Computed values

amorphous InGaZnO_x (In/Ga/Zn molar ratio 10/1/1), O atom (bonded to 3 In and 1 Ga at 1.99 to 2.46 Å), defect-free quenched configuration #3 by r2SCAN (remark: such values missed their lab check; a learned potential made the glass) -> ¹⁷O C_Q 1.21 MHz, quadrupolar asymmetry parameter ηQ 0.79
aqueous cleavage of the Si-O bond of Si(OH)3-OAs(OH)2 (a cluster model of arsenic-doped oxide) by HF with H3O⁺, associative route in 1 M pre-associated etchant with 3 extra explicit solvent waters by PBE0-D3(BJ)/SMD//B3LYP-D4 (remark: this method missed its lab check) -> Gibbs free energy of the fourth transition state (Si-O bond cleavage) relative to the separated reactants at 25 °C 24.8 kJ mol⁻¹, Gibbs energy ΔG of the post-reactive complex relative to the reactants at infinite separation (25 °C) -14.4 kJ mol⁻¹